Simulation summary

Crystal  Symmetry  Functional  Remark  Energy of formation [eV/atom]
Bi1 Cs4 Hg4 Sb3 Tl4  R3m, no. 160  SOGGA  doubtful: it includes the strain energy of another functional's geometry  -0.14
Ni2Cu3  Immm  LDA  doubtful: it includes the strain energy of another functional's geometry  0.04